Simulation summary

| formula | method | remark | result |
|---|---|---|---|
| VSi2/diamond (110) Schottky contact | r²SCAN with HSE06 band edges | this method failed its lab check | n-type SBH 4.36 eV; p-type SBH 0.94 eV |
| AlTaO4 (010) with a LaSn3 (110) overlayer | r²SCAN+rVV10 | this method failed a lab check: work of separation | interfacial work of separation 0.87 J m-2 |
| monoclinic HfO2 (111) with a PbZrO3 (100) overlayer | r²SCAN+rVV10 | - | interfacial work of separation 1.05 J m-2; shortest nearest-neighbor distance across the interface 2.07 Å; interface dipole (ID) -0.20 eV |
| CuAlSe2 (110) on top of ZnGeP2 (110) | r²SCAN+rVV10 | not checked against measurements | hole barrier from the film into the substrate 0.06 eV; electron barrier from the substrate into the film 0.18 eV |